First-principles data

Compound; Symmetry; System; Functional; Result
vanadium manganese selenide VMn3Se6; R-3, #148; biaxially strained by -0.8% in the (0001) plane; PBEsol+DMFT; "largest lasting moment of a d shell in the paramagnet 4.028 μB; largest instantaneous moment of a d shell 4.137 μB"
CrSO4; C2/c, #15; -; PBEsol+DMFT; "largest lasting moment of a d shell in the paramagnet 3.923 μB; largest instantaneous moment of a d shell 3.967 μB"
hafnium zirconium titanium oxide Hf4ZrTi3O4; Cm, #8; biaxially strained by -0.8% in the (010) plane; PBEsol+DMFT; "largest lasting moment of a d shell in the paramagnet 0.081 μB; largest instantaneous moment of a d shell 1.547 μB; mass enhancement of the quasiparticles 1.112"
CrAgNi2; F222; -; PBEsol+DMFT; "largest lasting moment of a d shell in the paramagnet 3.809 μB; largest instantaneous moment of a d shell 3.994 μB"
Co2Ag3Cu3; Amm2; +3% shear strain between [010] and [001]; PBEsol+DMFT; "largest lasting moment of a d shell in the paramagnet 1.321 μB; largest instantaneous moment of a d shell 1.720 μB; mass enhancement of the quasiparticles 3.679"
strontium zirconium niobium oxide Sr2ZrNbO6; I4/m, #87; -; PBEsol+DMFT; "largest lasting moment of a d shell in the paramagnet 0.343 μB; largest instantaneous moment of a d shell 1.470 μB; mass enhancement of the quasiparticles 1.339"
Cr-Ir compound CrIr3; P63/mmc, #194; -; PBEsol+DMFT; "largest lasting moment of a d shell in the paramagnet 0.403 μB; largest instantaneous moment of a d shell 2.057 μB; mass enhancement of the quasiparticles 1.218"
molybdenum titanium chromium nitride Mo2TiCrN4; Imma, #74; in the Hf2TiCrN4 lattice; PBEsol+DMFT; "largest lasting moment of a d shell in the paramagnet 2.841 μB; largest instantaneous moment of a d shell 3.084 μB"
Co-Cu-Ti compound Co3CuTi2; P3m1, #156; at a pressure of 4.5 GPa; PBEsol+DMFT; "largest lasting moment of a d shell in the paramagnet 0.660 μB; largest instantaneous moment of a d shell 1.667 μB; mass enhancement of the quasiparticles 1.794"
Fe-Pt-Mn compound Fe4Pt3Mn; C2/m, #12; -; PBEsol+DMFT; "largest lasting moment of a d shell in the paramagnet 3.237 μB; largest instantaneous moment of a d shell 3.486 μB"
cobalt boride Co2B; I4/mcm, #140; uniaxial strain ∥ [110]: +0.5%; PBEsol+DMFT; "largest lasting moment of a d shell in the paramagnet 0.438 μB; largest instantaneous moment of a d shell 1.485 μB; mass enhancement of the quasiparticles 1.743"
Ir-Mn compound Ir4Mn; C2/m, #12; at a pressure of 8 GPa; PBEsol+DMFT; "largest lasting moment of a d shell in the paramagnet 1.981 μB; largest instantaneous moment of a d shell 2.731 μB; mass enhancement of the quasiparticles 2.488"